When Ta$_5$Cu$_4$Ge$_4$ (P-1, No. 2) is calculated with HSE06, the density of states within about 0.4 eV of the Fermi level is 0.225 states/eV per atom.

We ran TM on ordered La$_2$YP$_{0.5}$Sb$_{2.5}$ (P-1, No. 2) and found that its density of states within about 0.4 eV of the Fermi level is 0.189 states/eV per atom.

When Zn substituting for Cu in TiCu$_3$ (P6$_3$/mmc, No. 194) (1 in 18) is calculated with HISS, the density of states within about 0.4 eV of the Fermi level is 0.561 states/eV per atom.

When Cl substituting for S in La$_8$P$_3$NS$_3$ (R-3m, No. 166) (1 in 6) is calculated with HSE06, the density of states within about 0.4 eV of the Fermi level is 0.519 states/eV per atom.